{"formula": "PuB2C", "sg": "R-3m", "xc": "DFT-r2SCAN", "N(E_F) [per eV per atom]": 0.63}
{"formula": "Cs2 Te3", "sg": "Cmc2_1", "xc": "r2SCAN+rVV10", "calculated smallest direct band-gap energy E_g,dir [eV]": 0.92, "calculated band gap including spin-orbit coupling [eV]": 0.73}
{"formula": "Ho5 Pt3", "sg": "P6_3/mcm", "xc": "DFT-r2SCAN", "Ho 5d partial density of states at the Fermi level per eV per Ho atom": 0.98, "Pt 5d partial density of states at the Fermi level per eV per Pt atom": 0.14}
{"formula": "N4 Nb1 Zr4", "sg": "I4/m", "xc": "DFT-r2SCAN", "absorptive part of the interband relative permittivity at 3 eV": 11, "absorptive part of the interband relative permittivity at 5 eV": 4.9}